Calculated properties

G0W0@ωB97X-D3(BJ)//ωB97X-D3(BJ) run on gaseous Fe(acac)3, name: tris(acetylacetonato)iron (remark: not checked against measurements) finished: negative of the energy of occupied level 43 relative to vacuum, counted from the highest, degenerate levels grouped = 23.7 eV, negative of the energy of occupied level 44 relative to vacuum, counted from the highest, degenerate levels grouped = 24.4 eV, negative of the energy of occupied level 45 relative to vacuum, counted from the highest, degenerate levels grouped = 31.0 eV, negative of the energy of occupied level 46 relative to vacuum, counted from the highest, degenerate levels grouped = 31.4 eV
LAK on r2SCAN geometries run on amorphous In-Ga-Zn oxide (In:Ga:Zn = 2:1:1), metal with a share of the trapped electrons at an O vacancy (charge 0) (remark: such values missed their lab check; a learned potential made the glass; some sites may ionize in a larger cell) finished: zinc-67 quadrupolar coupling magnitude C_Q averaged across 6 sites where the atom is zinc = 23.0 MHz, min abs(C_Q) of ⁶⁷Zn over 6 sites where the atom is Zn = 15.8 MHz, maximum magnitude of the ⁶⁷Zn quadrupolar coupling constant C_Q over 6 sites where that atom is Zn = 45.9 MHz, spread (1 s.d.) in the absolute value of the nuclear quadrupole coupling constant C_Q of ⁶⁷Zn among 6 sites where the atom is zinc = 11.7 MHz, average magnitude of C_Q(⁷¹Ga) over 21 such Ga sites = 20.1 MHz, ⁷¹Ga nuclear quadrupole coupling constant C_Q (smallest absolute value, 21 sites with Ga in that position) = 10.9 MHz
harmonic transition-state theory on rev-vdW-DF2 run on CH3OH* → CH3O* + H* on Cp-precovered Mo(321) (2.4 Cp/nm²), slab cell with a surface area of 1.67 nm² (remark: this method missed its lab check on clean surfaces' barriers; the layer has a lower arrangement that the search missed) finished: lg(k_fwd/s⁻¹) at 200 °C = 12.0, lg(k_fwd/s⁻¹) at 300 °C = 12.2, lg(k_fwd/s⁻¹) at 400 °C = 12.3, base-10 logarithm of the per-site reverse rate constant in s⁻¹ at 300 °C and unit coverages = -2.7
r²SCAN run on amorphous Ga2O3, Ga atom (with a share of the trapped electrons; neighbours O at 1.91, 1.93 and 2.02 Å; nearest metal Ga at 2.40 Å; 1.63 Å from the defect) at an O vacancy holding one H (charge -1; as H on metal; the missing O was bonded to 3 Ga; nearest metals Ga at 1.6 Å, Ga at 1.9 Å, Ga at 2.1 Å, Ga at 3.2 Å and Ga at 3.4 Å) (remark: not checked against measurements; a learned potential made the glass; metals trap two of the electrons; without the cell's charged background, about 0.2 eV higher per unit of positive charge; with the core hole its sign may differ) finished: initial-state ΔBE(Ga 1s) vs. the Ga mean in the defect-free film = 0.06 eV, ΔEB(Ga 1s, initial state) with respect to the same site in the defect-free cell = 0.10 eV
rev-vdW-DF2 run on SiH4* → SiH3* + H* step on Si-terminated t-MoSi2(112) at a PF3 precoverage of 4.0 nm⁻², slab cell with a surface area of 1.24 nm² (remark: this method missed its lab check on clean surfaces' barriers; the layer has a lower arrangement that the search missed; the surface itself rearranges; counts from the reactant's rearranged layer; the top may be too high, as its layer is in a higher form than the reactant's; the search may have missed a lower arrangement of the layer) finished: ETS relative to the gas-phase reactant = 0.51 eV, transition-state energy relative to that on the clean surface, both referenced to the gas phase = 0.28 eV
r²SCAN run on Pca2_1 HfO2:(Gd,Si) with 12.5% Gd and 6.25% Si on the cation sublattice and 3.12% charge-compensating V_O on the O sublattice, fully relaxed, one Hf26Gd4Si2O62 SQS, uniform shift-across (SA) switching path through Pbcm, O passing through the cation planes (remark: the same calculation in r2SCAN+rVV10 missed its lab check; the polar phase is strongly distorted; real films switch at far lower fields) finished: intrinsic switching field from the maximum slope of the energy path, forward = 23.6 MV/cm, intrinsic switching field from the maximum slope of the energy path, backward = 31.2 MV/cm
HSE06 ΔSCF on r2SCAN+rVV10 geometries run on (101) surface of α-cristobalite SiO2 with a single-silanol density of 4.9 nm⁻², Ta atom (bonded to 5 Br, and to O of the surface) of intact adsorbed TaBr5, at a coverage of 0.61/nm² (remark: not checked against measurements; less sure for a transition metal in a compound) finished: Ta 4f7/2 core-level shift with respect to Ta bound to 5 Br atoms in gaseous TaBr5 = -0.79 eV
r2SCAN with HSE06 band edges run on gallium aluminum phosphide GaAl3P4 in No. 215, platinum replacing aluminum (PtAl), ordered alloy, under the most favorable growth conditions for the defect, Δμ_Pt = -1.29 eV and Δμ_Al = -0.95 eV relative to the elemental phases (remark: an unsure finite-size correction; not checked against measurements) finished: energy of formation for net charge -3 with the electron chemical potential at the VBM = 8.70 eV
r2SCAN+rVV10 run on hydroxylated α-Al2O3(1-102), with 4.1 terminal OH and 4.1 bridging OH per nm², after replacing 5.8 OH per nm² by Cl, removal of one surface atom as AlCl3(g), 1.22 nm² slab cell (remark: not checked against measurements; a rebuilt layer, which a real surface needn't reach; an upper bound; the starting surface has a lower form) finished: energy of removal at the most favourable site found, using surface ligands where any are needed = 4.08 eV
r2SCAN ΔSCF on r2SCAN+rVV10 geometries run on bare zinc-blende ZnS(110), surface Zn atom (bonded to 3 S, and to Cl of the adsorbate; 2.2 Å below the adsorbate-free surface's top heavy atom) beside reacted SiCl4 (split into Cl3Si (on S and Zn) and Cl (on Zn)), at a coverage of 0.82/nm² (remark: its lab check passed, but had no case like this; its calibration, in a metal, may not carry over; other products may be lower) finished: BE(Zn 2p3/2) relative to E_vac of the surface prior to adsorption (single-line experimental calibration) = 1027.61 eV
RPBE//r2SCAN+rVV10 run on I adsorbed on clean Ge(100)-p(2×2) with tilted dimers, 6.3 atoms/nm², removal of one surface atom as GeI2(g), 1.28 nm² slab cell (remark: not checked against measurements; an upper bound) finished: energy of removal at the most favourable site found, using surface ligands where any are needed = 1.06 eV
HISS run on interstitial O in amorphous In-Zn oxide (In:Zn = 1:3), at a site where it rests at charge 0 as a peroxide ion, with O bonded to Zn at 1.98 Å, Zn at 2.04 Å, Zn at 2.42 Å, and O bonded to Zn at 1.98 Å, Zn at 2.04 Å, Fermi level at the conduction band minimum, against ½O2 (remark: a learned potential made the glass; not checked against measurements, and a related check on crystals missed; one site in one model; includes a lasting rearrangement of the glass) finished: E_f (q = -2) = -1.23 eV
LAK on r2SCAN geometries run on Nb_Ga-substituted α-Ga2O3 (R-3c) at an Nb fraction of 1.56% on the Ga site, 6.5×10²⁰ cm⁻³, periodic dopants in the neutral charge state, lattice vectors of the r2SCAN-relaxed undoped host, spin-orbit effects omitted (remark: not checked against measurements; one dopant per cell can't show mixed charge states; dopant states pin the Fermi level, so the carrier count is an estimate) finished: free-electron count per dopant = 0.03
rev-vdW-DF2//r2SCAN+rVV10 run on (100) surface of Si0.5Ge0.5 in the 2×1 reconstruction with one Cl at each end of every dimer, etch step (*Ge)GeCl3 → *GeCl + GeCl2(g) (GeCl2 leaving; once the site has reacted with 2 HCl), Ge centre, initial d(Ge–Cl) = 2.15, 2.15, 2.16 Å, d(Ge–Ge) = 2.49 Å, breaking the bonds initially 2.15 and 2.49 Å long, 1.22 nm² cell (remark: r2SCAN+rVV10 missed its lab check on barriers; includes the strain of a crowded layer; may include the relief of strain in an etched pit; one random arrangement of the alloy) finished: reverse activation energy relative to the adsorbed products = 0.78 eV
B3LYP-D4/C-PCM run on second transition state in the aqueous cleavage of the Si-C bond of SiF3-CH2OH (a cluster model of a low-k film, as made or after a plasma) by OH⁻, 3 further explicit waters, etchant at 1 mol/L, associative path; at this point: Si-O forms, Si-C breaks and H transfer finished: silicon–carbon separation along the bond to the leaving group = 2.265 Å, absolute value of the imaginary frequency = 1497 1/cm, Si···O distance for the bond being formed = 1.854 Å, attack angle relative to the bond to the leaving group = 77 deg
LC-ωPBE-D3(BJ)/SMD//B3LYP-D4 run on reaction of HF with GeH(SiH3)2–OH (model compound for SiGe) that cleaves the Ge–O linkage in aqueous solution, extra explicit waters: 3, etchant: 1 M, mechanism: direct (no adduct), path: alternative to the lowest found (remark: this method missed its lab check) finished: ΔG‡(25 °C, largest rise from reactants or any earlier minimum) = 64.9 kJ/mol